Simulation summary

m-HfO$_2$(-111) fluorinated to 18.3 F atoms/nm², one impact of a neutral 25 eV Ar atom, incident at 30° from the normal, on a line that passes 1.72 Å from F 1.0 Å above the top and 1.09 Å from Hf 0.5 Å below the top, slab at 0 K by PBEsol on r2SCAN geometries (remark: not checked against measurements; one trajectory, not a mean) => net energy change of the relaxed slab plus any departed species at rest, relative to the pristine slab and the free projectile 0.95 eV